GaAs, Pt_Ga, charge +1, spin 1, about Cs symmetry, nucleus: As with 1 Pt at 2.43 Å and 3 Ga at 2.46 to 2.50 Å, 2.43 Å from the atom with the most spin, mean of 2 alike by PBEsol on HSE06 geometries (remark: the ground state is unsure; sensitive to the k-mesh) → quadrupole coupling eQVzz/h of ⁷⁵As 31.2 MHz, net spin on the atom (in its Voronoi cell) 0.158 electrons